DFT results

With GGA-PBEsol, we obtain for the (11-20) surface of TaNbN2 (P-6m2) (7.4 Å film) a work function of 4.11 eV.